Relaxed structures from a DFT study of an ordered monolayer of the carboxylic acid C5H10O2 (R-COOH → RCOO* + H*, R = butyl, H* on a surface anion) on bare α-Al2O3(1-102)

They can include metastable forms, forms that only their symmetry keeps from distorting, and reference structures, such as a clean host or a free molecule. Many lattices were held, and may come from another functional. Learned potentials proposed many of the starting structures, and made any amorphous part.

A slab (12 Al, 5 C, 10 H and 20 O atoms), relaxed in rev-vdW-DF2 with the first 10 atoms held:
47
Lattice="4.1846 -2.2544 0 2.4292 4.5089 0 0 0 36" pbc="T T F"
O 1.942 0.214 1
O 2.412 2.869 1
Al 1.066 1.7 1.405
Al 4.136 2.955 1.405
O 3.613 -1.349 1.92
O 4.373 1.151 1.92
Al 2.884 0.315 2.686
Al 6.163 1.457 2.686
O 1.775 1.754 3.135
O 3.791 3.577 3.135
O 3.472 -0.104 4.429
O 5.491 1.722 4.424
Al 5.287 -0.198 4.816
Al 4.411 3.177 4.82
O 1.23 0.347 5.548
O 2.91 2.349 5.538
Al 3.031 0.639 6.256
Al 2.172 4.019 6.259
O 2.831 -1.291 6.623
O 4.851 0.546 6.597
O 2.389 0.925 7.959
O 2.751 3.564 7.982
Al 1.281 2.362 8.284
Al 2.145 -1.03 8.368
O 3.995 -0.74 9.031
O 4.734 1.751 9.153
Al 3.207 0.853 9.803
Al 2.392 4.336 9.823
O 1.734 -0.234 10.059
O 2.216 2.411 10.216
H 1.467 2.275 10.854
O 3.948 0.317 11.495
O 3.584 -1.915 11.581
C 3.39 -0.738 12.013
H 3.274 2.791 12.809
H 2.06 0.478 13.076
C 2.558 -0.492 13.24
C 3.973 2.956 13.646
H 4.479 1.993 13.825
H 3.278 -0.306 14.064
H 1.405 2.254 14.52
H 0.324 -0.111 14.688
C 3.208 3.411 14.893
C 2.118 2.441 15.34
H 2.541 1.469 15.64
H 3.921 3.574 15.723
H 1.549 2.838 16.196

A slab (12 Al, 5 C, 10 H and 20 O atoms), relaxed in rev-vdW-DF2 with the first 10 atoms held:
47
Lattice="4.1846 -2.2544 0 2.4292 4.5089 0 0 0 36" pbc="T T F"
O 1.942 0.214 1
O 2.412 2.869 1
Al 1.066 1.7 1.405
Al 4.136 2.955 1.405
O 3.613 -1.349 1.92
O 4.373 1.151 1.92
Al 2.884 0.315 2.686
Al 6.163 1.457 2.686
O 1.775 1.754 3.135
O 3.791 3.577 3.135
O 3.472 -0.105 4.43
O 5.492 1.722 4.424
Al 5.287 -0.199 4.817
Al 4.411 3.177 4.821
O 1.231 0.346 5.548
O 2.911 2.348 5.537
Al 3.032 0.64 6.257
Al 2.172 4.018 6.257
O 2.833 -1.292 6.626
O 4.852 0.545 6.596
O 2.394 0.928 7.958
O 2.751 3.565 7.98
Al 1.285 2.362 8.284
Al 2.145 -1.031 8.37
O 4.005 -0.732 9.037
O 4.741 1.747 9.16
Al 3.21 0.837 9.815
Al 2.398 4.343 9.809
O 1.737 -0.24 10.046
O 2.233 2.41 10.218
H 1.534 2.277 10.897
O 3.671 -1.889 11.565
O 3.864 0.374 11.57
C 3.583 -0.755 12.13
H 3.457 3.788 13.041
H 4.118 2.183 13.301
C 3.132 -0.74 13.567
C 4.133 3.213 13.697
H 3.192 0.289 13.945
H 3.828 -1.36 14.159
H 5.697 0.999 14.564
H 2.135 1.658 15.005
C 3.619 3.251 15.138
C 2.187 2.727 15.257
H 1.233 -0.221 15.519
H 4.29 2.664 15.791
H 1.791 2.845 16.279

A slab (12 Al, 5 C, 10 H and 20 O atoms), relaxed in rev-vdW-DF2 with the first 10 atoms held:
47
Lattice="4.1846 -2.2544 0 2.4292 4.5089 0 0 0 36" pbc="T T F"
O 1.942 0.214 1
O 2.412 2.869 1
Al 1.066 1.7 1.405
Al 4.136 2.955 1.405
O 3.613 -1.349 1.92
O 4.373 1.151 1.92
Al 2.884 0.315 2.686
Al 6.163 1.457 2.686
O 1.775 1.754 3.135
O 3.791 3.577 3.135
O 3.472 -0.105 4.427
O 5.49 1.722 4.426
Al 5.286 -0.199 4.816
Al 4.411 3.178 4.821
O 1.231 0.344 5.544
O 2.913 2.349 5.542
Al 3.031 0.639 6.256
Al 2.17 4.021 6.259
O 2.841 -1.284 6.629
O 4.851 0.537 6.594
O 2.375 0.914 7.959
O 2.75 3.579 7.981
Al 1.276 2.367 8.287
Al 2.135 -1.015 8.37
O 3.996 -0.716 9.117
O 4.721 1.769 9.076
Al 3.204 0.858 9.82
Al 2.37 4.325 9.819
O 1.719 -0.224 10.096
O 2.187 2.401 10.15
H 1.465 2.253 10.807
O 4.115 0.928 11.504
O 5.834 2.397 11.576
C 4.729 1.949 12.014
H 1.755 0.124 12.821
H 2.998 2.427 13.092
C 4.086 2.529 13.245
C 2.004 -0.556 13.654
H 3.09 -0.46 13.824
H 4.321 1.822 14.067
H 1.182 1.977 14.566
H 2.57 4.18 14.716
C 1.218 -0.171 14.912
C 1.437 1.267 15.371
H 2.487 1.446 15.652
H 3.909 3.644 15.734
H 4.994 -0.744 16.244

A slab (12 Al, 5 C, 10 H and 20 O atoms), relaxed in rev-vdW-DF2 with the first 10 atoms held:
47
Lattice="4.1846 -2.2544 0 2.4292 4.5089 0 0 0 36" pbc="T T F"
O 1.942 0.214 1
O 2.412 2.869 1
Al 1.066 1.7 1.405
Al 4.136 2.955 1.405
O 3.613 -1.349 1.92
O 4.373 1.151 1.92
Al 2.884 0.315 2.686
Al 6.163 1.457 2.686
O 1.775 1.754 3.135
O 3.791 3.577 3.135
O 3.475 -0.101 4.424
O 5.489 1.717 4.43
Al 5.284 -0.202 4.82
Al 4.413 3.182 4.816
O 1.232 0.344 5.537
O 2.914 2.348 5.549
Al 3.034 0.645 6.258
Al 2.168 4.014 6.256
O 2.843 -1.282 6.597
O 4.849 0.531 6.624
O 2.336 0.88 7.981
O 2.759 3.637 7.959
Al 2.139 -1.008 8.286
Al 5.443 0.101 8.368
O 4.67 1.812 9.037
O 3.912 -0.716 9.158
Al 3.175 1.011 9.819
Al 6.429 2.02 9.806
O 2.144 2.449 10.049
O 1.664 -0.201 10.217
H 1.95 -0.884 10.872
O 5.632 2.302 11.541
O 3.888 0.858 11.573
C 4.988 1.294 12.039
H 1.687 1.864 12.889
H 3.372 3.675 13.218
C 5.553 0.607 13.253
C 2.526 3.591 13.926
H 4.723 0.415 13.956
H 3.981 -2.134 14.152
H 3.312 1.87 14.974
H 2.562 -0.736 15.211
C 2.993 2.902 15.207
C 1.702 -0.851 15.892
H 2.139 2.805 15.904
H 1.38 0.16 16.19
H 4.484 3.137 16.796

A slab (36 Al, 10 C, 20 H and 58 O atoms), relaxed in rev-vdW-DF2 with the first 30 atoms held:
124
Lattice="12.5537 -6.7633 0 2.4292 4.5089 0 0 0 36" pbc="T T F"
O 10.311 -4.295 1
O 6.126 -2.041 1
O 10.781 -1.64 1
O 1.942 0.214 1
O 6.597 0.615 1
O 2.412 2.869 1
Al 9.435 -2.809 1.405
Al 12.505 -1.554 1.405
Al 5.251 -0.554 1.405
Al 8.32 0.701 1.405
Al 1.066 1.7 1.405
Al 4.136 2.955 1.405
O 11.982 -5.858 1.92
O 7.798 -3.603 1.92
O 12.742 -3.358 1.92
O 3.613 -1.349 1.92
O 8.558 -1.104 1.92
O 4.373 1.151 1.92
Al 11.253 -4.194 2.686
Al 14.532 -3.052 2.686
Al 7.069 -1.94 2.686
Al 10.348 -0.797 2.686
Al 2.884 0.315 2.686
Al 6.163 1.457 2.686
O 10.144 -2.755 3.135
O 12.16 -0.932 3.135
O 5.96 -0.501 3.135
O 7.975 1.322 3.135
O 1.775 1.754 3.135
O 3.791 3.577 3.135
O 11.845 -4.605 4.426
O 13.859 -2.791 4.429
O 7.663 -2.366 4.432
O 9.673 -0.538 4.436
O 3.471 -0.101 4.421
O 5.486 1.719 4.425
Al 13.658 -4.709 4.82
Al 9.473 -2.46 4.821
Al 12.789 -1.328 4.815
Al 5.279 -0.204 4.821
Al 8.584 0.925 4.821
Al 4.415 3.184 4.816
O 9.606 -4.163 5.546
O 11.287 -2.158 5.549
O 5.413 -1.917 5.525
O 7.094 0.085 5.531
O 1.233 0.348 5.537
O 2.913 2.35 5.549
Al 7.215 -1.62 6.245
Al 10.527 -0.486 6.244
Al 6.345 1.76 6.245
Al 11.413 -3.857 6.255
Al 3.028 0.646 6.266
Al 2.184 4.007 6.263
O 11.231 -5.789 6.59
O 13.223 -3.97 6.633
O 7.016 -3.545 6.636
O 9.041 -1.727 6.637
O 2.839 -1.279 6.598
O 4.839 0.537 6.614
O 6.531 -1.337 7.921
O 11.166 -0.889 7.935
O 6.92 1.372 7.931
O 10.718 -3.632 7.998
O 2.337 0.887 7.987
O 2.771 3.642 7.972
Al 10.572 -5.531 8.271
Al 2.166 -1.01 8.309
Al 6.257 -3.261 8.36
Al 9.627 -2.181 8.366
Al 5.433 0.151 8.368
Al 1.274 2.359 8.38
O 13.046 -2.688 9.05
O 8.868 -0.477 9.115
O 4.692 1.819 9.068
O 12.281 -5.219 9.174
O 8.141 -2.992 9.155
O 3.917 -0.694 9.158
Al 10.689 -0.265 9.626
Al 7.243 -1.293 9.665
Al 14.817 -2.49 9.833
Al 3.192 1.019 9.846
Al 11.558 -3.482 9.858
Al 6.544 2.041 9.861
O 5.908 -2.47 10.086
O 10.533 -2.017 10.076
O 6.363 0.19 10.055
O 2.144 2.451 10.061
O 1.677 -0.202 10.238
O 10.016 -4.669 10.263
H 10.296 -5.372 10.901
H 1.976 -0.893 10.883
O 13.997 -2.188 11.546
O 12.268 -3.644 11.589
O 3.916 0.856 11.582
O 5.673 2.274 11.569
H 8.779 -1.491 11.92
C 5.085 1.187 11.971
C 13.368 -3.202 12.051
H 7.714 0.821 12.249
H 7.157 -2.145 12.347
H 5.542 -0.731 12.648
C 8.126 -1.811 12.756
H 1.519 1.818 12.95
H 3.419 3.51 12.936
C 5.749 0.298 12.99
H 8.617 -2.698 13.192
C 7.243 0.544 13.209
C 13.941 -3.891 13.259
C 7.96 -0.686 13.782
C 2.7 3.452 13.772
H 5.189 0.41 13.938
H 7.379 1.409 13.882
H 13.161 -3.906 14.042
H 8.957 -0.384 14.149
H 0.118 -0.018 14.113
H 2.946 -1.356 14.446
H 3.383 1.565 14.553
H 7.41 -1.065 14.664
C 3.311 2.613 14.894
C 4.691 3.122 15.312
H 2.199 -0.364 15.719
H 2.632 2.603 15.767
H 5.146 2.482 16.084

A slab (36 Al, 10 C, 20 H and 58 O atoms), relaxed in rev-vdW-DF2 with the first 30 atoms held:
124
Lattice="-5.94 9.0178 0 -6.6137 -2.2544 0 0 0 36" pbc="T T F"
O -4.201 0.615 1
O -2.243 2.468 1
O -8.386 2.869 1
O -6.427 4.723 1
O -10.612 6.977 1
O -5.957 7.378 1
Al -5.548 -0.554 1.405
Al -2.478 0.701 1.405
Al -6.662 2.955 1.405
Al -3.119 3.955 1.405
Al -10.847 5.209 1.405
Al -7.303 6.209 1.405
O -7.185 -1.349 1.92
O -6.425 1.151 1.92
O -4.756 3.16 1.92
O -8.941 5.415 1.92
O -3.996 5.66 1.92
O -8.181 7.914 1.92
Al -7.914 0.315 2.686
Al -4.635 1.457 2.686
Al -8.82 3.712 2.686
Al -5.485 4.824 2.686
Al -9.669 7.078 2.686
Al -6.391 8.221 2.686
O -4.839 -0.501 3.135
O -2.823 1.323 3.135
O -9.023 1.754 3.135
O -7.008 3.577 3.135
O -11.192 5.831 3.135
O -6.594 6.263 3.135
O -7.326 -0.106 4.427
O -5.31 1.726 4.426
O -9.495 3.975 4.429
O -4.893 4.405 4.436
O -9.083 6.657 4.427
O -7.062 8.482 4.422
Al -5.514 -0.199 4.812
Al -2.2 0.919 4.818
Al -6.395 3.185 4.823
Al -3.076 4.313 4.826
Al -10.572 5.432 4.821
Al -7.267 6.561 4.815
O -3.706 0.094 5.53
O -7.886 2.347 5.532
O -2.952 2.597 5.539
O -7.137 4.855 5.542
O -5.457 6.86 5.541
O -11.325 7.112 5.546
Al -4.444 1.767 6.236
Al -7.772 0.644 6.251
Al -8.636 4.023 6.264
Al -5.318 5.146 6.253
Al -9.531 7.404 6.252
Al -6.191 8.523 6.259
O -5.948 0.546 6.596
O -1.342 0.957 6.62
O -5.53 3.221 6.643
O -3.507 5.052 6.636
O -9.725 5.483 6.63
O -7.713 7.315 6.589
O -8.405 0.91 7.945
O -3.841 1.298 7.944
O -8.029 3.614 7.946
O -6.005 5.465 7.933
O -4.223 -1.329 7.961
O -5.629 8.081 7.995
Al -5.358 0.079 8.274
Al -7.14 6.9 8.274
Al -1.99 1.239 8.366
Al -9.434 2.39 8.391
Al -6.265 3.465 8.374
Al -10.397 5.75 8.389
O -6.813 -0.717 9.061
O -4.371 3.805 9.095
O -8.548 6.024 9.088
O -1.88 -0.503 9.171
O -6.023 1.76 9.162
O -10.276 4.041 9.175
Al -4.186 2.058 9.61
Al -5.214 5.418 9.614
Al -5.978 8.864 9.837
Al -7.654 0.932 9.869
Al -8.387 4.279 9.931
Al -9.346 7.603 9.858
O -2.484 2.016 10.057
O -8.572 2.451 10.105
O -6.576 4.312 10.082
O -10.827 6.551 10.065
O -4.393 0.18 10.216
O -6.114 6.931 10.259
H -5.144 0.046 10.842
H -6.829 6.75 10.908
O -6.917 0.395 11.568
O -0.543 0.392 11.582
O -8.708 7.197 11.606
O -8.815 4.926 11.656
H -5.046 2.217 11.976
C -7.261 -0.719 12.13
H -2.79 3.416 12.212
C -8.898 6.068 12.206
H -5.226 3.911 12.459
H -4.39 6.485 12.493
H -3.095 0.87 12.71
C -4.817 2.943 12.781
C -3.323 3 13.083
H -11.33 6.568 13.267
H -6.662 7.219 13.344
C -2.763 1.623 13.447
C -1.217 1.582 13.522
H -5.406 2.597 13.649
H -6.386 5.472 13.598
C -4.575 6.69 13.561
C -9.247 6.115 13.671
H -3.137 3.7 13.919
C -10.749 5.861 13.882
C -6.048 6.48 13.884
H -7.451 0.219 14.046
H -0.898 0.676 14.058
H -3.948 5.974 14.123
H -8.969 7.103 14.064
H -8.671 5.339 14.199
H -3.165 1.308 14.427
H -10.981 6.087 14.939
H -6.246 6.605 14.962

A slab (36 Al, 10 C, 20 H and 58 O atoms), relaxed in rev-vdW-DF2 with the first 30 atoms held:
124
Lattice="12.5537 -6.7633 0 2.4292 4.5089 0 0 0 36" pbc="T T F"
O 10.311 -4.295 1
O 6.126 -2.041 1
O 10.781 -1.64 1
O 1.942 0.214 1
O 6.597 0.615 1
O 2.412 2.869 1
Al 9.435 -2.809 1.405
Al 12.505 -1.554 1.405
Al 5.251 -0.554 1.405
Al 8.32 0.701 1.405
Al 1.066 1.7 1.405
Al 4.136 2.955 1.405
O 11.982 -5.858 1.92
O 7.798 -3.603 1.92
O 12.742 -3.358 1.92
O 3.613 -1.349 1.92
O 8.558 -1.104 1.92
O 4.373 1.151 1.92
Al 11.253 -4.194 2.686
Al 14.532 -3.052 2.686
Al 7.069 -1.94 2.686
Al 10.348 -0.797 2.686
Al 2.884 0.315 2.686
Al 6.163 1.457 2.686
O 10.144 -2.755 3.135
O 12.16 -0.932 3.135
O 5.96 -0.501 3.135
O 7.975 1.322 3.135
O 1.775 1.754 3.135
O 3.791 3.577 3.135
O 11.844 -4.606 4.426
O 13.858 -2.791 4.428
O 7.663 -2.366 4.432
O 9.673 -0.538 4.437
O 3.472 -0.1 4.421
O 5.487 1.72 4.424
Al 13.657 -4.709 4.82
Al 9.474 -2.46 4.822
Al 12.787 -1.328 4.816
Al 5.28 -0.203 4.82
Al 8.585 0.924 4.821
Al 4.415 3.184 4.816
O 9.605 -4.164 5.546
O 5.414 -1.916 5.524
O 7.094 0.086 5.531
O 1.232 0.348 5.536
O 2.913 2.351 5.548
O 11.286 -2.159 5.55
Al 7.215 -1.619 6.245
Al 10.527 -0.487 6.249
Al 6.347 1.762 6.244
Al 11.413 -3.86 6.256
Al 3.028 0.647 6.264
Al 2.183 4.007 6.263
O 11.229 -5.79 6.592
O 13.223 -3.971 6.633
O 7.016 -3.544 6.637
O 9.04 -1.727 6.638
O 2.841 -1.278 6.596
O 4.84 0.539 6.612
O 6.531 -1.333 7.92
O 11.161 -0.89 7.941
O 6.924 1.376 7.932
O 10.717 -3.636 7.996
O 2.336 0.887 7.985
O 2.77 3.641 7.971
Al 10.567 -5.532 8.274
Al 2.165 -1.008 8.305
Al 6.264 -3.262 8.363
Al 9.626 -2.186 8.368
Al 5.431 0.156 8.365
Al 1.275 2.358 8.381
O 13.047 -2.692 9.05
O 8.865 -0.478 9.118
O 4.69 1.821 9.061
O 12.284 -5.221 9.174
O 8.137 -2.995 9.157
O 3.918 -0.691 9.152
Al 10.681 -0.271 9.643
Al 7.24 -1.283 9.658
Al 14.82 -2.491 9.831
Al 3.196 1.016 9.848
Al 6.547 2.048 9.849
Al 11.558 -3.488 9.853
O 5.91 -2.461 10.09
O 10.527 -2.03 10.073
O 6.361 0.201 10.055
O 2.15 2.45 10.064
O 1.68 -0.201 10.237
O 10.019 -4.681 10.256
H 10.302 -5.38 10.898
H 1.982 -0.899 10.874
O 13.996 -2.186 11.543
O 5.651 2.3 11.542
O 12.267 -3.642 11.589
O 3.937 0.833 11.585
H 7.821 -1.105 11.97
H 9.789 0.498 12.014
C 5.097 1.204 11.964
C 13.367 -3.198 12.05
H 7.607 1.404 12.448
H 10.249 -1.162 12.55
H 5.552 -0.674 12.794
C 9.645 -0.275 12.797
C 8.161 -0.616 12.908
H 3.42 3.507 12.939
C 5.787 0.379 13.026
H 1.515 1.827 12.963
C 7.3 0.624 13.163
C 13.938 -3.879 13.263
H 7.998 -1.376 13.694
H 10.027 0.161 13.735
C 2.697 3.467 13.772
H 13.157 -3.887 14.046
H 5.256 0.598 13.971
H 0.117 0.005 14.092
H 7.535 1.016 14.169
H 2.939 -1.329 14.478
H 3.371 1.594 14.591
C 3.298 2.649 14.913
C 4.674 3.163 15.336
H 2.178 -0.317 15.725
H 2.611 2.654 15.78
H 5.12 2.537 16.125
